First-principles data

[DFT-r2SCAN] PbCoTaO5 in C2/c: net magnetic moment = 0.00 μB/atom